According to r²SCAN, SnMgYb (space group P-62m, No. 189) has a resistivity times mean free path along worst axis of 234 ×10⁻¹⁶ Ω m².
At the r²SCAN level, BiZn3Sr3 (space group P63/m, No. 176) shows a resistivity times mean free path along worst axis of 553 ×10⁻¹⁶ Ω m².
According to r²SCAN, Zn2Pd2La (space group I4/mmm, No. 139) has a resistivity times mean free path along worst axis of 17.6 ×10⁻¹⁶ Ω m².
According to r²SCAN, TiMg (space group Cmme, No. 67) has a resistivity times mean free path along worst axis of 46.4 ×10⁻¹⁶ Ω m².
According to r²SCAN, Al4Ni2HfLa (space group Amm2, No. 38) has a resistivity times mean free path along worst axis of 40.5 ×10⁻¹⁶ Ω m².
At the r²SCAN level, Ba3Zn5 (space group P63/mmc) shows a resistivity times mean free path along worst axis of 57.4 ×10⁻¹⁶ Ω m².
According to r²SCAN, Pd4Ca2Ge3Si (space group P-4m2, No. 115) has a resistivity times mean free path along worst axis of 31.4 ×10⁻¹⁶ Ω m².
At the r²SCAN level, AlIrU (space group P-62m, No. 189) shows a resistivity times mean free path along worst axis of 81.9 ×10⁻¹⁶ Ω m².
At the r²SCAN level, Ru2ScGe (space group P4/mmm, No. 123) shows a resistivity times mean free path along worst axis of 12.3 ×10⁻¹⁶ Ω m².
According to r²SCAN, CrPd4PtP (space group P4/mmm) has a resistivity times mean free path along worst axis of 18.9 ×10⁻¹⁶ Ω m² and a spin polarisation of current of 18 %.
According to r²SCAN, YNi3Ga2 (space group P-62m) has a resistivity times mean free path along worst axis of 22.2 ×10⁻¹⁶ Ω m².
According to r²SCAN, Al4RuCaSi2 (space group P4/mmm, No. 123) has a resistivity times mean free path along worst axis of 21.7 ×10⁻¹⁶ Ω m².
According to r²SCAN, Rh2Sc3Y2 (space group C2/m, No. 12) has a resistivity times mean free path along worst axis of 28.8 ×10⁻¹⁶ Ω m² and a spin polarisation of current of 24 %.
According to r²SCAN, Sc4TcTl3 (space group P4/mmm) has a resistivity times mean free path along worst axis of 23.6 ×10⁻¹⁶ Ω m².
At the r²SCAN level, Mg4RhPt2 (space group R-3m) shows a resistivity times mean free path along worst axis of 18.1 ×10⁻¹⁶ Ω m².
According to r²SCAN, W3TiB4 (space group Pmm2, No. 25) has a resistivity times mean free path along worst axis of 13.5 ×10⁻¹⁶ Ω m².